substrate-free Hf₀.₅Zr₀.₅O₂ film 6 cation layers thick, cut parallel to the (010) plane of the monoclinic P21/c crystal, Hf planes alternating with Zr planes, NH₃ coverage: 1 per 27 Å² cell on each face by r²SCAN+rVV10 (remark: not checked against measurements; sensitive to the arrangement of H) => out-of-plane distance between metal-ion layers 1 and 2, numbered from the termination with the higher vacuum level 2.599 Å, out-of-plane distance between metal-ion layers 2 and 3, numbered from the termination with the higher vacuum level 2.611 Å, out-of-plane distance between metal-ion layers 3 and 4, numbered from the termination with the higher vacuum level 2.599 Å, out-of-plane distance between metal-ion layers 4 and 5, numbered from the termination with the higher vacuum level 2.610 Å, out-of-plane distance between metal-ion layers 5 and 6, numbered from the termination with the higher vacuum level 2.602 Å
unsupported (100) nanosheet comprising 5 cationic layers of orthorhombic Pca21-HfO₂, without surface passivation, polar axis along [001] by r²SCAN+rVV10 (remark: not checked against measurements) => distance between cation planes 1 and 2, counting inward from the surface (average of top and bottom faces) 2.651 Å, distance between cation planes 2 and 3, counting inward from the surface (average of top and bottom faces) 2.642 Å
substrate-free ZrO₂ film 4 cation layers thick, cut parallel to the (001) plane of the monoclinic P21/c crystal, in-plane cell optimized, areas taken as A0 (as cut), no surface passivation by r²SCAN+rVV10 (remark: not checked against measurements; the film left that phase as it relaxed, and what it became depends on the search) => distance between cation planes 1 and 2, counting inward from the surface (average of top and bottom faces) 2.442 Å, distance between cation planes 2 and 3, counting inward from the surface (average of top and bottom faces) 2.886 Å
free-standing brookite TiO₂(100) slab with 6 cation layers, indices based on a 9.2 × 5.4 × 5.1 Å unit cell, F substituted for 1 O per 28 Å² on each face, 2 F per O removed by r²SCAN+rVV10 (remark: not checked against measurements) => distance between cation planes 1 and 2, counting inward from the surface (average of top and bottom faces) 2.336 Å, distance between cation planes 2 and 3, counting inward from the surface (average of top and bottom faces) 2.217 Å, distance between cation planes 3 and 4, counting inward from the surface (average of top and bottom faces) 2.347 Å